Calculated properties

Within r²SCAN, Rb2Au3Tl in Pmma is found to have a colour CIELAB (L*) of 78, a colour CIELAB (a*) of 0.00, a colour CIELAB (b*) of 3 and a colour CIELAB (C*) of 3.